DFT results

Task: estimate the r²SCAN+rVV10, averaged at 300 K result for thallium bismuth sulfide (TlBiS2) [R3m, No. 160].
Answer: mean hole effective mass mh* 0.31 m₀

Q: What does r²SCAN, averaged at 300 K give for ZnMg3O4 [Cmmm, No. 65]?
A: The mean hole effective mass mh* is 3.39 m₀.